Simulation summary

SrCoO6I (P312, trigonal) (constrained to the SrRhO6I lattice) was studied in GGA-PBEsol (remark: without LO-TO splitting), where its highest Γ-point phonon frequency equals 645 cm-1. ordered Cs0.5K0.5Br0.5I0.5 (R3m, rhombohedral) (+2% strain along [0001], no Poisson relaxation) was studied in GGA-PBEsol (remark: without LO-TO splitting), where its highest Γ-point phonon frequency equals 108 cm-1. LaYBi2 (R-3m, rhombohedral) (+1% (10-10) biaxial strain) was studied in r2SCAN meta-GGA (remark: without LO-TO splitting), where its highest Γ-point phonon frequency equals 157 cm-1. Within LC-ωPBE, BaSrBiAsO6 (R3, rhombohedral) (remark: without LO-TO splitting) is found to have a highest Γ-point phonon frequency of 781 cm-1. ZrAuCu4 (F-43m) was studied in r2SCAN meta-GGA (remark: without LO-TO splitting), where its highest Γ-point phonon frequency equals 328 cm-1. Within GGA-PBEsol, AgTlSe2O8 (C2/m, monoclinic) (remark: without LO-TO splitting) is found to have a highest Γ-point phonon frequency of 878 cm-1. Within HSE06 hybrid DFT, Ag2CuAl (Pmmm, orthorhombic) (remark: without LO-TO splitting) is found to have a highest Γ-point phonon frequency of 227 cm-1. Within GGA-PBEsol, ordered Cd0.5Zn0.5In2O4 (R3m, rhombohedral) (remark: without LO-TO splitting) is found to have a highest Γ-point phonon frequency of 612 cm-1.